{"compound": "FeZn₇", "space_group": "No. 225", "method": "r2SCAN", "volume-normalized absorption cross section of a small nanosphere in water (400–700 nm) [μm²/μm³]": 10, "volume-normalized absorption cross section of a small nanosphere in water (700–1350 nm) [μm²/μm³]": 3.7}
{"compound": "Ba2Pd2Al", "space_group": "Fdd2", "method": "r2SCAN", "volume-normalized absorption cross section of a small nanosphere in water (400–700 nm) [μm²/μm³]": 26, "volume-normalized absorption cross section of a small nanosphere in water (700–1350 nm) [μm²/μm³]": 6.5}
{"compound": "CaSc5Pd6", "space_group": "Cmmm", "method": "r2SCAN", "volume-normalized absorption cross section of a small nanosphere in water (400–700 nm) [μm²/μm³]": 34, "volume-normalized absorption cross section of a small nanosphere in water (700–1350 nm) [μm²/μm³]": 5.6}
{"compound": "LaNiSb", "space_group": "No. 186", "method": "r2SCAN", "volume-normalized absorption cross section of a small nanosphere in water (400–700 nm) [μm²/μm³]": 16, "volume-normalized absorption cross section of a small nanosphere in water (700–1350 nm) [μm²/μm³]": 5.5}
{"compound": "SrPdAgSn2", "space_group": "I-4m2", "method": "r2SCAN", "volume-normalized absorption cross section of a small nanosphere in water (400–700 nm) [μm²/μm³]": 24, "volume-normalized absorption cross section of a small nanosphere in water (700–1350 nm) [μm²/μm³]": 8.9}
{"compound": "CeNiP₂", "space_group": "No. 119", "method": "r2SCAN", "volume-normalized absorption cross section of a small nanosphere in water (400–700 nm) [μm²/μm³]": 15, "volume-normalized absorption cross section of a small nanosphere in water (700–1350 nm) [μm²/μm³]": 3.8}
{"compound": "Pd₅Pt₂Cu₄", "space_group": "No. 12", "method": "r2SCAN", "volume-normalized absorption cross section of a small nanosphere in water (400–700 nm) [μm²/μm³]": 17, "volume-normalized absorption cross section of a small nanosphere in water (700–1350 nm) [μm²/μm³]": 3.3}
{"compound": "LaMg₉Pd₂", "space_group": "No. 141", "method": "r2SCAN", "volume-normalized absorption cross section of a small nanosphere in water (400–700 nm) [μm²/μm³]": 21, "volume-normalized absorption cross section of a small nanosphere in water (700–1350 nm) [μm²/μm³]": 3.6}
{"compound": "Ni2Pd", "space_group": "I4/mmm", "method": "r2SCAN", "volume-normalized absorption cross section of a small nanosphere in water (400–700 nm) [μm²/μm³]": 16, "volume-normalized absorption cross section of a small nanosphere in water (700–1350 nm) [μm²/μm³]": 2.8}
{"compound": "BaCaGa₄", "space_group": "No. 71", "method": "r2SCAN", "volume-normalized absorption cross section of a small nanosphere in water (400–700 nm) [μm²/μm³]": 15, "volume-normalized absorption cross section of a small nanosphere in water (700–1350 nm) [μm²/μm³]": 5.9}
{"compound": "Hf₂TiPd₂Al₅", "space_group": "No. 127", "method": "r2SCAN", "volume-normalized absorption cross section of a small nanosphere in water (400–700 nm) [μm²/μm³]": 15, "volume-normalized absorption cross section of a small nanosphere in water (700–1350 nm) [μm²/μm³]": 4.5}
{"compound": "La₃Rh₂Ge₇", "space_group": "No. 65", "method": "r2SCAN", "volume-normalized absorption cross section of a small nanosphere in water (400–700 nm) [μm²/μm³]": 15, "volume-normalized absorption cross section of a small nanosphere in water (700–1350 nm) [μm²/μm³]": 5.4}
{"compound": "Au2AgAl", "space_group": "I4/mmm", "method": "r2SCAN", "volume-normalized absorption cross section of a small nanosphere in water (400–700 nm) [μm²/μm³]": 20, "volume-normalized absorption cross section of a small nanosphere in water (700–1350 nm) [μm²/μm³]": 2.2}
{"compound": "LaCu₄Zn₂", "space_group": "No. 139", "method": "r2SCAN", "volume-normalized absorption cross section of a small nanosphere in water (400–700 nm) [μm²/μm³]": 17, "volume-normalized absorption cross section of a small nanosphere in water (700–1350 nm) [μm²/μm³]": 4.9}
{"compound": "PtTeS", "space_group": "No. 156", "method": "r2SCAN+rVV10", "volume-normalized absorption cross section of a small nanosphere in water (400–700 nm) [μm²/μm³]": 11, "volume-normalized absorption cross section of a small nanosphere in water (700–1350 nm) [μm²/μm³]": 3.6}
{"compound": "Sc₃Ni₃Si", "space_group": "No. 12", "method": "r2SCAN", "volume-normalized absorption cross section of a small nanosphere in water (400–700 nm) [μm²/μm³]": 18, "volume-normalized absorption cross section of a small nanosphere in water (700–1350 nm) [μm²/μm³]": 5.2}